Calculated properties

Ge2Si (Imm2) | r²SCAN | lattice constant a: 3.951 Å | lattice constant b: 11.85 Å | lattice constant c: 5.587 Å | density: 4.402 g/cm³ | mean distance to the nearest neighbour: 2.408 Å